DFT results

We ran Boltzmann equation in r2SCAN on Li₈PdO₆ [R3̄, #148] and found that its Wigner coherence term as a fraction of the total lattice thermal conductivity at 300 K (r2SCAN, Boltzmann transport) is 17.05 %, its ratio of largest to smallest principal lattice thermal conductivity at 300 K from the phonon Boltzmann equation at the r²SCAN level is 1.21, its lattice thermal conductivity along the least conductive direction at 300 K (BTE, r2SCAN) is 4.74 W m⁻¹ K⁻¹, its r2SCAN Boltzmann-equation mean phonon linewidth relative to frequency at 300 K is 4.04 % and its average κL (r2SCAN, 300 K) is 5.06 W m⁻¹ K⁻¹.
When Ba(N3)2 [P21/m] is calculated with DFT-HSE06, the cell volume per atom is 16 Å³/atom.
We ran DFT-r2SCAN on ScGaO₃ [R3̄, #148] and found that its r2SCAN-calculated ε_inf is 4.26.
We ran DFT-PBEsol on Ti₆C₅(011̄4) [P3̄m1, #164] and found that its E_vac − EF is 4.2 eV.
When Mg₃Te₂Se [R3̄m, #166] is calculated with r2SCAN+rVV10, the cell volume per atom is 24 Å³/atom.
When SmPd2Al3 [P6/mmm] is calculated with isotropic Eliashberg theory in r2SCAN, the Tc (iso. Eliashberg, r2SCAN, incl. any SOC correction) is 0.4 K.
When Y₆SbO₁₂ [R3̄, #148] is calculated with DFT-r2SCAN, the cell volume per atom is 14 Å³/atom.
We ran derived from AMSET without the carriers' screening of phonons (r2SCAN's bands fitted to HSE06's, with spin-orbit coupling), and from the phonons' Boltzmann equation (r2SCAN+rVV10) on AgCd2AlS4 [Pmn21] (temperature: 600, bands: hse06, carriers: holes, doping: 19) and found that its figure of merit zT at 600 K and optimal hole doping, with κl scaled from its 300 K value is 0.226.
When the (201) surface of La2InGe2 [P4/mbm] is calculated with r2SCAN+rVV10, the E_vac − EF is 3.4 eV.
When SrBi₂O₆ [P3̄1m, #162] is calculated with Meep, on r2SCAN+rVV10 with the gap of HSE06, the flat-lens zone efficiency η under 633 nm illumination is 30.3 %.
We ran DFT-r2SCAN on La₂Rh₂Sn [P4/mbm, #127] and found that its density is 8.59 g cm⁻³, its formation energy with respect to competing phases is 47 meV atom⁻¹, its cohesive energy is 5.23 eV/atom and its total DOS at the Fermi energy is 0.56 per eV per atom.
When the (11-1) surface of PbPdBr6 [C2/c] is calculated with DFT-r2SCAN, the specific surface energy is 0.1 J m⁻².